Computed values

formula, space group, case, method, remark, result, measured
As2NbTa, #8, -, PET-OMat-S (machine-learned potential), -, cell volume per atom 17.8 A^3/atom, -
PbF2, Fm-3m, "(111) surface, 13.6 Å film", PET-OMat-S (machine-learned potential), -, surface energy 0.21 J/m2, -
hafnium (Hf), -, "(11-20) surface slab, about 10 Å thick, with Sc for the outermost Hf", PBE, -, work function 3.01 eV, -
Hf2Ta3C5, C2/m, "neutral Ta-on-Hf antisite, 30-atom cell, from the pure elements", MACE-MPA-0 (machine-learned potential), -, formation energy E_f 0.89 eV, -
Ga4Al2As5N, Pm, "Ge substituting for Ga (site 2 of 4), 1 in 8", PBE, doubtful: it includes the strain energy of another functional's geometry, substitution energy E_sub 0.77 eV, -
AlAs4Ga3, #115, "Va_Ga^0 defect (site 1 of 2), under +1% of biaxial strain in the (001) plane, 32-atom cell", LDA, -, theoretical largest energy gap near the Fermi level 0.566 eV; theoretical energy separation between the highest filled and lowest empty states 0.000 eV, "Ga0.75Al0.25As (alloy, F-43m): band gap = 1.81 eV (film, 300 K, direct, reflectivity)"
CsRbKCrF6, F-43m, -, PBEsol, -, net magnetic moment μ 0.30 Bohr magnetons per atom, -
K4BrCl3, Im-3m, -, PBEsol, -, cell volume per atom 27.0 A^3/atom, -
rutile nickel fluoride, #136, "Va_Ni^0 defect, 24-atom cell", vdW-DF-cx, "doubtful: the moment doesn't fit the electron count, so bands are partly filled on this k-mesh", total magnetization of the cell 2.103 Bohr magnetons; largest local magnetic moment (spin contribution) 1.629 Bohr magnetons, -
C6PbSi5, #156, -, GFN1-xTB (tight binding), -, theoretical largest energy gap near the Fermi level 1.630 eV; theoretical energy separation between the highest filled and lowest empty states 1.630 eV, -
1T-HfSe2, P-3m1, "sheet, 4 layers", LDA, -, conduction band minimum below the vacuum level 5.37 eV, -
TaNbAsP, Imm2, "(010) surface, 3.4 Å film", r2SCAN, -, conduction band minimum below the vacuum level 4.81 eV, -
β-diniobium nitride, -, "Va_N^0 defect (site 1 of 2), 27-atom cell", r2SCAN, -, DOS near E_F (about ±0.4 eV) 0.487 states/eV per atom, -
lanthanum niobate (LaNbO4), #88, "(0 0 1) facet, 14.7 Å film", PBE, -, mean nearest-neighbor separation 1.969 angstrom; vertical distance between the film's topmost and bottommost nuclei 13.52 angstrom; shortest interatomic distance d_min 1.832 angstrom, -
Cs2LiGaH4F2, C2/m, -, r2SCAN, -, theoretical bandgap 2.98 eV, -
Co2Fe2Mn, #12, "(0 0 1) facet, 4.4 Å film", PBEsol, -, mean nearest-neighbor separation 2.332 angstrom; vertical distance between the film's topmost and bottommost nuclei 3.287 angstrom; shortest interatomic distance d_min 2.307 angstrom, -
GeS2Sn, #26, -, HSE06@PBE, -, theoretical bandgap 1.58 eV, -
Sn2SSe3, Cm, "sheet, 1 layer", r2SCAN+D3(BJ), -, mean nearest-neighbor separation 2.648 angstrom; separation of the outermost nuclei along the surface normal 3.187 angstrom; lattice constant a 3.781 angstrom; cell parameter along the b axis 6.541 angstrom, -
Ge4SiSn, #44, "(0 1 0) facet, 8.2 Å film, hydrogen-capped", PBEsol, -, conduction band minimum below the vacuum level 3.57 eV, -
MoW, #12, -, r2SCAN+SOC, -, DOS near E_F (about ±0.2 eV) 0.454 states/eV per atom, -
BiSbTe3, #10, "ultrathin sheet, 3 layers", LDA, -, theoretical minimum vertical band gap 0.346 eV, -
As2GaIn2P, #156, "As_i^0 defect, 24-atom cell, from the pure elements", LDA, doubtful: it includes the strain energy of another functional's geometry, formation energy E_f 1.61 eV, -
AlAs3BIn, #156, "(11-20) facet, 5.9 Å film", PBE, -, conduction band minimum below the vacuum level 4.31 eV, -
WMoTe4, Pmma, "sheet, 2 layers", optB88-vdW, -, VBM depth below vacuum 4.83 eV, -
2H-vanadium ditelluride, #194, "ultrathin sheet, 2 layers", rev-vdW-DF2, -, electronic DOS g(E_F) 0.222 states/eV per atom; spin polarisation in the vicinity of the Fermi level -36.93 %; largest local magnetic moment (spin contribution) 0.931 Bohr magnetons, -
SSeSn, #11, "P_Se defect, 1 in 8", PBE+D3, -, total magnetization of the cell 1 Bohr magnetons; largest local magnetic moment (spin contribution) 0.562 Bohr magnetons, -
MoS2Se2W, #156, "S_Se^0 defect (site 3 of 4), 36-atom cell, from the pure elements", PBE+D3(BJ), -, formation energy E_f -0.65 eV, -
CdNi2O4, Fd-3m, -, PBEsol, -, cell volume per atom 10.8 A^3/atom, -
Zr2GeSi3N8, Pm, -, PBE, -, density ρ 4.131 g/cm3; mean nearest-neighbor separation 1.810 angstrom; lattice constant a 7.987 angstrom; cell parameter along the b axis 3.110 angstrom; cell length c 8.071 angstrom; β (conventional cell) 115.2 deg, -
tungsten disulfide (WS2), -, "Va_S^0 defect in a sheet, 36-atom cell", HSE06, -, VBM depth below vacuum 6.11 eV, -
hafnium oxide (HfO2), #137, "(1 0 0) facet, 5.3 Å film", HSE06@PBE, -, theoretical bandgap 4.20 eV, "bulk HfO2 (monoclinic, P21/c): band gap = 6.0 eV (approximate)"
CGe4Si3, #6, "Sb_Ge defect (site 2 of 4), 12.5% Sb", PBE, -, DOS near E_F (about ±0.4 eV) 0.190 states/eV per atom, -